## Au2CuAgS8 (P2)
LC-ωPBE results
remark: doubtful: it includes the strain energy of another functional's geometry
AuAgS₄–AuCuS₄ mixing energy (P2/c endmembers as reference): 15.34 meV per atom